Computed values

[r²SCAN] a-InGaZnO (In:Ga:Zn = 2:3:1), O atom (bonded to 1 In, 2 Ga and 1 Zn at 1.88 to 2.61 Å), defect-free, quenched sample 7 (remark: such values missed their lab check; a learned potential made the glass): quadrupole coupling C_Q of ¹⁷O = -4.40 MHz, field-gradient asymmetry η = 0.74